DFT results

diamond cubic silicon (space group Fd-3m), chromium-aluminum pair (Cr_i–Al_Si), ground-state structure at each charge state q by DD-r2SCAN -> charge-state transition level (+/0) referenced to the VBM 0.27 eV, pressure derivative of the (+1/0) level position above the valence-band maximum 1 meV/GPa, pressure coefficient of the (+1/0) transition level relative to the conduction band, as depth below the CBM -18 meV/GPa
clean m-HfO2(-111), F atom (in F5W; bonded to W, and to Hf of the surface; F-W 2.13 Å, F-surface Hf 2.17 Å) of the adsorbed product of the step WF6 → WF5* + F*, θ = 0.76 nm⁻² by PBEsol ΔSCF on r2SCAN+rVV10 geometries (remark: not checked against measurements; the product may have lower forms) -> F 1s BE shift (reference: F attached to W in WF6 vapor) -2.99 eV
tungsten carbide (space group P-6m2), bound B–vacancy pair, with the vacancy on the C site,, B adjacent to 6 W and 2 C by r2SCAN+rVV10 on rescaled r2SCAN geometries (remark: not checked against measurements) -> binding energy of interstitial boron to the vacancy excluding ZPE (positive for attraction) 2.62 eV, energy released when the vacancy captures an interstitial B atom (positive if exothermic, with r²SCAN zero-point correction) 2.62 eV
bare bixbyite In2O3(111), C atom (bonded to 3 H and C) of intact adsorbed EtSH, coverage 0.56 per nm² by PBEsol ΔSCF on r2SCAN+rVV10 geometries (remark: its lab check passed, but had no case like this; at best metastable, as a reacted form is lower) -> C 1s binding energy (referenced to the vacuum level of the adsorbate-free surface, calibrated to one measured line) 290.54 eV
nitrided SiO2/4H-SiC(11-20), O atom (bonded to 1 C at 1.41 Å and 1 Si at 1.64 Å with an angle of 133°; bonded to the added C; 0.3 Å into the amorphous SiO2 from the interface) at C on Si's site (charge 0; 0.9 Å into the 4H-SiC from the interface) in a stack by PBEsol ΔSCF on HSE06 geometries (remark: atoms' shifts narrowly missed their lab check; one small model of the interface) -> change in the same atom's O 1s binding energy on introducing the defect 0.21 eV, contribution of initial-state effects to the oxygen 1s XPS shift compared with the same atom without the defect 0.41 eV, final-state relaxation contribution to the O 1s BE shift vs. the same atom with no defect -0.20 eV
(0001) surface of β-Si3N4 with NH2 and NH coverages of 6.0 and 6.0 nm⁻², surface N atom (bonded to H and Si, and to V of the adsorbate; donating an H bond to N; level with the adsorbate-free surface's top heavy atom) beside the adsorbed product of the step N-H* + VO(OiPr)3 → N-VO(OiPr)2* + iPrOH, θ = 0.67 nm⁻² by r2SCAN on r2SCAN+rVV10 geometries (remark: the product may have lower forms) -> Bader charge on N in the ground state -1.65 e, q_Bader(N) with the core hole (hole charge included) -1.42 e
indium gallium oxide (amorphous, 1 In per 2 Ga), O atom (bonded to 1 In and 2 Ga; 3.85 Å from the defect) at interstitial H (charge +1; as a hydroxyl; nearest metals Ga at 2.6 Å, Ga at 2.6 Å, Ga at 2.7 Å, Ga at 3.1 Å and In at 3.3 Å) by r2SCAN (remark: such values missed their lab check; a learned potential made the glass; includes a lasting rearrangement of the glass) -> ¹⁷O C_Q 5.90 MHz, electric-field-gradient (EFG) asymmetry η 0.26
wurtzite aluminum nitride (space group P63mc), vacancy-hafnium pair (V_Al–Hf_Al), charge +1, spin 3/2, about Cs symmetry, nucleus: Al with 4 N at 1.85 to 1.89 Å, 3.82 Å from the atom with the most spin, mean of 2 alike by DD-PBE0 on HSE06 geometries (remark: the ground state is unsure) -> e²qQ/h of ²⁷Al -5.93 MHz, net spin within the atom's Voronoi cell 0.000 electrons
tetragonal rutile stannic oxide, substitutional iron on the tin site (Fe_Sn), defect charge -1, spin moment 5 μB, concentration 1·10²⁰ cm⁻³, neglecting scattering by free electrons and holes by PBEsol (partly with r2SCAN force constants) + T-matrix and Boltzmann transport (remark: the same calculation in r2SCAN missed its lab check on dopants that give free carriers; the defect's scattering is probably a little low; leaves out scattering by the defect's spin or reorientation) -> in-plane (⊥ c) lattice thermal conductivity at 300 K 30.7 W/m·K, lattice contribution to the thermal conductivity in the c direction at 300 K 44.6 W/m·K
niobium(IV) carbide (space group Fm-3m), substitutional platinum on the niobium site (Pt_Nb) by PBEsol on r2SCAN geometries (remark: not checked against measurements; the ideal crystal is unstable in this method) -> heat of solution of platinum (references: bulk Pt and bulk Nb) 5.02 eV
the reaction C2* → 2 C* on Al/Co-terminated CoAl(110) precovered with 14.3 Al per nm², 0.91 nm² cell by r2SCAN+rVV10//rev-vdW-DF2 (remark: not checked against measurements; an adsorbed state may be short-lived; the surface itself rearranges; the slab's lower magnetic state isn't used) -> ΔE_rxn (species adsorbed separately) -0.55 eV
rock salt AlN with Mg on 12.5% of the cation sites and W on 4.17% of the cation sites, stress-free, one quasi-random Al40Mg6W2N48 cell by LDA (remark: the same calculation in r2SCAN+rVV10 missed its lab check) -> total energy relative to the wurtzite structure 78.1 meV per formula unit